First-principles data

PET-OMat-S (machine-learned potential) run on Pb2Hg3S5 (I-4m2), -2% biaxial strain in the (001) plane finished: strain energy Es = 2.181 meV/atom, mean in-plane stress (negative in compression) = -0.583 GPa
MACE-MPA-0 (machine-learned potential) run on Ti2NbZrO8 (C222), +1.6% biaxial strain in the (010) plane finished: strain energy Es = 4.166 meV/atom, mean in-plane stress (negative in compression) = 3.114 GPa
DFT (r2SCAN) run on CuAu-ordered GaAlN2 (P-4m2), -2% uniaxial strain along [001] finished: strain energy Es = 2.312 meV/atom, applied uniaxial stress (σ > 0 for tension) = -3.391 GPa
PET-OMAD-S (machine-learned potential) run on Ba4PbSn5O15 (P4/mmm), -1% biaxial strain in the (001) plane finished: strain energy Es = 2.795 meV/atom, mean in-plane stress (negative in compression) = -3.288 GPa